reduced-density amorphous InGaZnO4 (ρ = 5.24 g cm⁻³), Zn atom (neighbours O at 1.92, 1.95 and 2.01 Å; H at 1.79 Å; nearest metal Zn at 2.80 Å; 1.79 Å from the defect) at an O vacancy holding one H (charge +1; as H on metal; the missing O was bonded to 1 In, 1 Ga and 1 Zn; nearest metals Zn at 1.8 Å, In at 2.0 Å, Ga at 2.8 Å, Zn at 3.0 Å and Zn at 3.3 Å) by HSE06 ΔSCF on r2SCAN geometries (remark: not checked against measurements; a learned potential made the glass; the structure isn't a minimum in HSE06; without the cell's charged background, about 0.2 eV higher per unit of positive charge) → XPS chemical shift ΔE_b of the Zn 2p level relative to its mean in the defect-free film -0.01 eV